* TlInSn2Br6 (R3): HSE06 calculated smallest direct gap 3.49 eV, calculated band gap with SOC 3.13 eV, calculated SOC-corrected minimum direct gap 3.30 eV
* La(BH4)3 (Fm-3c): r²SCAN calculated smallest direct gap 5.32 eV
* RbLiHgF4 (P21/m): HSE06 calculated smallest direct gap 4.51 eV, calculated band gap with SOC 4.37 eV, calculated SOC-corrected minimum direct gap 4.37 eV
* CsLi2Sb (Pmmn): r2SCAN+rVV10 calculated smallest direct gap 1.22 eV, calculated band gap with SOC 1.17 eV
* FrAgF6 (R-3m): HSE06 calculated smallest direct gap 3.69 eV, calculated band gap with SOC 2.91 eV, calculated SOC-corrected minimum direct gap 2.98 eV
* MgNiI4 (P2/m): HSE06 calculated smallest direct gap 2.71 eV, calculated band gap with SOC 2.43 eV
* LiAgZn2F6 (C2/c): HSE06 calculated smallest direct gap 4.01 eV, calculated band gap with SOC 3.88 eV, calculated SOC-corrected minimum direct gap 3.92 eV
* CrSn(BO3)2 (P-1): HSE06 calculated smallest direct gap 2.88 eV, calculated band gap with SOC 2.83 eV
* CsYP4O12 (P21/c): r²SCAN calculated smallest direct gap 6.52 eV
* Rb2Pd3Se4 (Fmmm): HSE06 calculated smallest direct gap 1.82 eV, calculated band gap with SOC 1.55 eV
* K2PtH6 (Fm-3m): GW (G0W0 from r2SCAN) calculated smallest direct gap 6.84 eV, VBM quasiparticle weight Z 0.81, spectral weight of the quasiparticle peak at the CBM 0.85, calculated band gap with SOC 6.51 eV, calculated SOC-corrected minimum direct gap 6.68 eV
* Y3AlVS7 (P63): r²SCAN calculated smallest direct gap 1.43 eV
* Rb2CdZnP2 (P-6m2): HSE06 calculated smallest direct gap 0.91 eV, calculated band gap with SOC 0.89 eV
* C22H26CuF6N6O2Si (P-1): r2SCAN+rVV10 calculated smallest direct gap 1.96 eV
* C8H7O9Tb (P-1): HSE06 (remark: 4f levels left out) calculated smallest direct gap 6.14 eV
* Tl2Cu2AuBr6 (P-1): HSE06 calculated smallest direct gap 0.92 eV, calculated band gap with SOC 0.84 eV
* CrCmO4 (I4122): HSE06 calculated smallest direct gap 2.29 eV, calculated band gap with SOC 1.91 eV
* SI2O6 (C2/c): HSE06 calculated smallest direct gap 3.23 eV, calculated band gap with SOC 2.99 eV, calculated SOC-corrected minimum direct gap 3.12 eV
* C16H19BrO3S (P-1): HSE06 calculated smallest direct gap 4.20 eV, calculated band gap with SOC 4.20 eV
* KCaTaS4 (P21/m): r2SCAN+rVV10 calculated smallest direct gap 2.73 eV, calculated band gap with SOC 2.68 eV
* Na2SiO3 (Cmc21): HSE06 calculated smallest direct gap 6.06 eV, calculated band gap with SOC 5.75 eV
* CsPbTaO4 (P21/m): r2SCAN+rVV10 calculated smallest direct gap 3.70 eV, calculated band gap with SOC 3.46 eV
* Ba3ZnON2 (P4/mmm): GW (G0W0 from r2SCAN) calculated smallest direct gap 1.47 eV, VBM quasiparticle weight Z 0.71, spectral weight of the quasiparticle peak at the CBM 0.78, calculated band gap with SOC 1.37 eV, calculated SOC-corrected minimum direct gap 1.38 eV
* K2SnS3 (P-1): r2SCAN+rVV10 calculated smallest direct gap 2.74 eV, calculated band gap with SOC 2.74 eV